First-principles data

Stillinger-Weber (force field) gives ordered CdS0.5Te0.5 [R3m] (R3m-type order, 12% pairs of dissimilar atoms) an energy relative to the R3m order with 25% unlike pairs of -0.100 meV/atom. PET-OMat-S (machine-learned potential) predicts that ordered ZnSe0.5Te0.5 [R3m] (R3m-type order, 12% pairs of dissimilar atoms) has an energy relative to the R3m order with 25% unlike pairs of -0.719 meV/atom. r²SCAN predicts that Hg2SSe [R3m] (R3m order with 38% unlike pairs) has an energy relative to the R3m order with 25% unlike pairs of 0.086 meV/atom. PET-OMAD-S (machine-learned potential) predicts that B5P2AsSb2 [R3m] (R3m-type order, 0% pairs of dissimilar atoms) has an energy relative to the R3m order with 25% unlike pairs of 2.935 meV/atom. GFN1-xTB (tight binding) gives ordered In0.5Ga0.5P [R3m] (R3m-type order, 38% pairs of dissimilar atoms) (remark: doubtful: it includes the strain energy of another functional's geometry) an energy relative to the R3m order with 25% unlike pairs of -16.49 meV/atom. r2SCANh predicts that ZnHg2Mg2Te5 [R3m] (R3m-type order, 0% pairs of dissimilar atoms) (remark: doubtful: it includes the strain energy of another functional's geometry) has an energy relative to the R3m order with 25% unlike pairs of 2.357 meV/atom.